According to HSE06+D3(BJ), trigonal TaTi4S7Se3 [P3m1] (remark: doubtful: it includes the strain energy of another functional's geometry) has a formation energy of -1.39 eV/atom. According to SCAN+rVV10, Mo2RhPt [Cmmm] has a near-Fermi-level density of states (DOS, window half-width ≈ 0.2 eV) of 0.601 states/eV per atom and an average band velocity magnitude at E_F of 5.282 10⁵ m/s. At the LDA level, monoclinic CdClI [P21/m] (+1.2% uniaxial strain parallel to [001]) shows a CBM effective mass of 0.29 m0. At the r2SCAN level, monoclinic AgBi3O6 [P2/m] (using the CuBi3O6 cell parameters) shows an average nearest-neighbor distance of 2.127 Å and a ⟨d_NN⟩ (Ag site, 4-fold coordination) of 1.986 Å. At the SevenNet-l3i5 (machine-learned potential) level, rhombohedral Mg4Cd3Se5Te2 [R3m] shows a VRH shear modulus G of 25.49 GPa, a Hill Young's modulus E_H of 66.55 GPa, an elastic stiffness coefficient c11 of 90.42 GPa, an elastic stiffness coefficient c12 of 39.97 GPa, an elastic stiffness coefficient c13 of 40.02 GPa and an elastic stiffness coefficient c33 of 92.51 GPa. According to r2SCAN, orthorhombic CoReSe4 [Cmmm] has a near-Fermi-level density of states (DOS, window half-width ≈ 0.2 eV) of 0.802 states/eV per atom. According to HSE06, tetragonal CaCoAuSi2 [I-4m2] has a lowest zone-center optical phonon frequency (negative if imaginary) of 113.0 cm⁻¹. According to DD-RSH-CAM, rhombohedral barium zirconate (BaZrO3) [R-3] has a theoretical smallest direct gap of 7.150 eV. Experimentally, BaZrO3 (cubic perovskite, Pm-3m) has a smallest direct gap of 5.3 eV (Gamma-Gamma). According to PBEsol+D3(BJ), tetragonal CaCuOSe [P4/nmm] has a near-Fermi-level density of states (DOS, window half-width ≈ 0.2 eV) of 0.810 states/eV per atom. At the HSE06 level, Cs2AgAuS2 [Ama2] (remark: doubtful: it includes the strain energy of another functional's geometry) shows an E_rel (reference: P-6m2 ordering, 0% unlike pairs) of -1.006 meV per atom. At the r²SCAN+D4 level, C10H2F4O2Te [P-1] shows a theoretical electronic band gap of 2.83 eV. According to r2SCAN, monoclinic SnGe4C [Cm] has a shortest C–neighbor distance in the first coordination shell of 1.993 Å and a longest C–X distance (X = first-shell neighbor) of 2.211 Å.